Computed values

r²SCAN on PBEsol geometries predicts that a-Co65W35 (quenched melt, initial moments set parallel) (remark: not fully relaxed; this functional tends to overestimate metals' moments; a learned potential made the glass) has a density of states at the Fermi level of 0.90 states/(eV atom).

r2SCAN predicts that a free-standing [100] nanowire (d = 0.94 nm) of RhSi (Pnma, orthorhombic) (28 atoms per unit cell, composition Rh14Si14) (remark: partly reconstructed from the ideal cut) has a density of states at the Fermi level of 0.419 states/(eV atom).

r²SCAN on PBEsol geometries gives a-Ti36W24N40 (prepared by the melt-quenching technique) (remark: its elements have begun to separate, so it may depend on the cell's size; a learned potential made the glass) a density of states at the Fermi level of 0.44 states/(eV atom).

r²SCAN on PBEsol geometries predicts that randomly placed F atoms on Ir sites in IrAl (Pm-3m) (11.8 per 100 lattice sites, or 24% of the Ir sites) (remark: the lattice partly rebuilt itself on relaxing; not fully relaxed) has a density of states at the Fermi level of 0.21 states/(eV atom).

r2SCAN predicts that a free-standing [001] nanowire (d = 1.51 nm) of TiSi2 (Cmcm, orthorhombic) (45 atoms per unit cell, composition Ti15Si30) (remark: magnetic here, unlike the bulk, perhaps spuriously) has a density of states at the Fermi level of 0.292 states/(eV atom).

r²SCAN on PBEsol geometries predicts that a-Ru36Si54N10 (prepared by the melt-quenching technique) (remark: a learned potential made the glass) has a density of states at the Fermi level of 0.24 states/(eV atom).

r2SCAN predicts that a free-standing [0001] nanowire (d = 0.81 nm) of Pt2Al3 (P-3m1, trigonal) (17 atoms per unit cell, composition Al10Pt7) has a density of states at the Fermi level of 0.386 states/(eV atom).

r²SCAN on PBEsol geometries gives amorphous Ta72Al18C10 (melt-quenched) (remark: a learned potential made the glass) a density of states at the Fermi level of 0.62 states/(eV atom).

r²SCAN on PBEsol geometries gives amorphous Ti54Al36N10 (melt-quenched) (remark: a learned potential made the glass) a density of states at the Fermi level of 0.74 states/(eV atom).

r²SCAN on PBEsol geometries gives amorphous Ni48Al12O40 (melt-quenched, begun with parallel moments) (remark: its elements have begun to separate, so it may depend on the cell's size; this functional tends to overestimate metals' moments; a learned potential made the glass) a density of states at the Fermi level of 0.36 states/(eV atom).

LDA on PBEsol geometries gives random substitution of zirconium by silicon in ZrSi2 (Cmcm, orthorhombic) (defect-to-lattice-site ratio 5.9:100, corresponding to 18% of the zirconium positions) (remark: many defects may have changed form on relaxing; not fully relaxed) a density of states at the Fermi level of 0.26 states/(eV atom).

PBEsol on rescaled r²SCAN geometries gives an unsupported 1.17-nm-thick nanosheet with (001) faces, made of TaAs (I41md, tetragonal) (non-symmetric slab, 8 layers of atoms, tantalum-terminated upper face decorated with ordered fluorine adatoms at an areal density of 8.4 nm⁻²) a density of states at the Fermi level (per atom of the conductor) of 0.434 states/(eV atom).

PBEsol + non-self-consistent spin-orbit coupling on rescaled r²SCAN geometries gives a free-standing [110] nanowire (d = 0.56 nm) of PtAl2 (Fm-3m, cubic) (6 atoms per unit cell, composition Al4Pt2) (remark: partly reconstructed from the ideal cut) a density of states at the Fermi level of 0.733 states/(eV atom).

PBEsol gives randomly placed Sn atoms on Al sites in Al (Fm-3m) (25.0 per 100 lattice sites) (remark: the lattice partly rebuilt itself on relaxing; a cell changed shape, which a film might not allow) a density of states at the Fermi level of 0.44 states/(eV atom).

LDA on PBEsol geometries predicts that random substitution of ruthenium by cobalt in Ru (P63/mmc, hexagonal) (defect-to-lattice-site ratio 3.1:100, initial spin moments aligned parallel) has a density of states at the Fermi level of 0.92 states/(eV atom).

LDA on PBEsol geometries gives a-Ru48Ta12C40 (prepared by the melt-quenching technique) (remark: some light atoms bonded to each other; a learned potential made the glass) a density of states at the Fermi level of 0.56 states/(eV atom).

RPBE on rescaled PBEsol geometries gives an unsupported 0.68-nm-thick nanosheet with (111) faces, made of Pt (Fm-3m, cubic) (3 atomic planes, ordered array of 7.5 Cl adatoms per nm² on the upper surface) a density of states at the Fermi level (per atom of the conductor) of 1.78 states/(eV atom).

r2SCAN predicts that a free-standing 1.43 nm thick (112) film of Pt2Si (I4/mmm) (7 atomic layers) has a density of states at the Fermi level of 0.304 states/(eV atom).

LDA on PBEsol geometries predicts that randomly placed V atoms on Rh sites in Rh (Fm-3m) (2.9 per 100 lattice sites) has a density of states at the Fermi level of 1.2 states/(eV atom).

r²SCAN on PBEsol geometries gives a-Ru36Ta24C40 (prepared by the melt-quenching technique) (remark: some light atoms bonded to each other; a learned potential made the glass) a density of states at the Fermi level of 0.44 states/(eV atom).

PBEsol on rescaled r²SCAN geometries gives an unsupported 0.66-nm-thick nanosheet with (100) faces, made of CoSi (P213, cubic) (12 atomic layers thick, Co/Si termination on both sides, each cut 0.87 Å above the adjacent Co/Si layer, ordered Cl adsorption on the top side at a coverage of 5.2 atoms/nm²) (remark: a lower magnetic state may have been missed; functionals differ widely on its moments) a density of states at the Fermi level (per atom of the conductor) of 0.889 states/(eV atom).

r2SCAN gives a free-standing [100] nanowire (d = 0.87 nm) of Ru2Si (Pnma, orthorhombic) (24 atoms per unit cell, composition Ru16Si8) (remark: partly reconstructed from the ideal cut) a density of states at the Fermi level of 0.472 states/(eV atom).

RPBE on rescaled r²SCAN geometries gives an unsupported 0.88-nm-thick nanosheet with (100) faces, made of TaN (Fm-3m, cubic) (4-layer slab) a density of states at the Fermi level of 0.420 states/(eV atom).

LDA on PBEsol geometries predicts that random substitution of aluminum by germanium in NiAl (Pm-3m, cubic) (defect-to-lattice-site ratio 6.1:100, corresponding to 12% of the aluminum positions) has a density of states at the Fermi level of 0.39 states/(eV atom).